Compound; System; Method; Remark; (+2/+1) charge transition level above the VBM of monoclinic ZrO2 [eV]; (+2/+1) CTL below the CBM of m-ZrO2 [eV]; ε(+2/+1) − E_VBM, a-SiO2 [eV]; E_CBM(a-SiO2) − ε(+2/+1) [eV]
an O vacancy near the interface of monoclinic ZrO2(001) on amorphous SiO2; 3.5 Å into the amorphous SiO2 from interface 2, at a site bonded to 2 Si; HSE06; "one site in one model; a metastable level; a nearby site is lower; a lower state of another sort isn't counted; includes a wider rearrangement of the stack; this method missed its lab check"; 3.11; 2.09; 3.73; 3.74